First-principles data

HfO2(001) (monoclinic, fluorinated, bridging F: 7.6 nm⁻²), C atom (bonded to O and 2 C) of intact adsorbed hexafluoroacetylacetone (enol), 0.95 nm⁻² coverage / PBEsol ΔSCF on r²SCAN+rVV10 geometries (remark: its lab check passed, but had no case like this; one of several forms of this termination; the surface is metastable, as it has a lower form; at best metastable, as a reacted form is lower) / core-level C 1s binding energy (from the vacuum level of the adsorbate-free surface, calibrated to one measured line) 292.27 eV
non-crystalline Si3N4 functionalized with NH2 at 4.3 groups/nm² and NH at 4.3 groups/nm², C atom (in C11H20O2; bonded to O and 2 C, and to N of the surface) of reacted 2,2,6,6-tetramethyl-3,5-heptanedione (enol) (inserted into a surface Si-N bond), 0.43 nm⁻² coverage / HSE06 ΔSCF on r²SCAN+rVV10 geometries (remark: its lab check passed, but had no case like this; one small patch, and a learned potential made the glass; the surface is metastable, as it has a lower form; other products may be lower) / core-level C 1s binding energy (from the vacuum level of the adsorbate-free surface, calibrated to one measured line) 291.32 eV
α-cristobalite SiO2(101) with 4.9 single silanols per nm², C atom (bonded to 3 H and C; one of 3 alike) of intact adsorbed Y(EtCp)3, coverage 0.61 per nm² / PBEsol ΔSCF on r²SCAN+rVV10 geometries (remark: its lab check passed, but had no case like this) / core-level C 1s binding energy (from the vacuum level of the adsorbate-free surface, calibrated to one measured line) 289.89 eV
bare monoclinic ZrO2(-111), C atom (bonded to 3 H and N; one of 6 alike) of intact adsorbed SiH(NMe2)3, coverage 0.75 per nm² / HSE06 ΔSCF on r²SCAN+rVV10 geometries (remark: its lab check passed, but had no case like this) / core-level C 1s binding energy (from the vacuum level of the adsorbate-free surface, calibrated to one measured line) 290.59 eV
(2×1)-reconstructed Si(100) surface with one Si–OH and one Si–H per dimer, all Si–OH on the same side of the row, C atom (in a molecule with no bond to the surface; bonded to H and 2 N; C-N 1.32 to 1.35 Å) of intact adsorbed 1,2,4-triazole, 0.85 nm⁻² coverage / PBEsol ΔSCF on r²SCAN+rVV10 geometries (remark: the surface is metastable, as it has a lower form) / core-level C 1s binding energy (from the vacuum level of the adsorbate-free surface, calibrated to one measured line) 291.01 eV
pristine ruthenium (0001) substrate, C atom (in CO; bonded to O, and to Ru of the surface) of the adsorbed product of the step W(CO)6 → W(CO)5* + CO*, 0.99 nm⁻² coverage / RPBE ΔSCF on r²SCAN+rVV10 geometries (remark: its lab check passed, but had no case like this; the product may have lower forms) / core-level C 1s binding energy (from the Fermi level, calibrated to one measured line) 285.42 eV